Ba1 Rh1 Zn2 (space group Cmcm) was studied in r²SCAN, where its interband ε2 (0.5 eV) equals 37, its interband ε2 (0.75 eV) equals 30, its interband ε2 (1 eV) equals 21, its interband ε2 (1.25 eV) equals 19, its interband ε2 (1.5 eV) equals 19 and its interband ε2 (2 eV) equals 15.

Within r²SCAN, La4 Rh1 Sb1 (space group C2/c) is found to have an interband ε2 (3 eV) of 13 and an interband ε2 (5 eV) of 6.5.

Within r²SCAN, Y4GaGeN (space group Cmcm) is found to have an interband ε2 (3 eV) of 9.0 and an interband ε2 (5 eV) of 7.8.

Within r2SCAN+rVV10, AgTiTe3 (space group P21/m) is found to have an interband ε2 (0.5 eV) of 43, an interband ε2 (0.75 eV) of 22, an interband ε2 (1 eV) of 20, an interband ε2 (1.25 eV) of 20, an interband ε2 (1.5 eV) of 17 and an interband ε2 (2 eV) of 9.5.

D019 WIr₃ was studied in r²SCAN, where its interband ε2 (0.5 eV) equals 45, its interband ε2 (0.75 eV) equals 45, its interband ε2 (1 eV) equals 38, its interband ε2 (1.25 eV) equals 33, its interband ε2 (1.5 eV) equals 29 and its interband ε2 (2 eV) equals 29.

Within r²SCAN, B2 C1 Co2 Y2 (space group C2/m) is found to have an interband ε2 (3 eV) of 12 and an interband ε2 (5 eV) of 7.2.

Within r2SCAN+rVV10, Sb4 Sc1 Y3 (space group Cmmm) is found to have an interband ε2 (3 eV) of 12 and an interband ε2 (5 eV) of 10.

Within r²SCAN, Ru1 Sc3 Zr1 (space group C2/m) is found to have an interband ε2 (3 eV) of 14 and an interband ε2 (5 eV) of 8.2.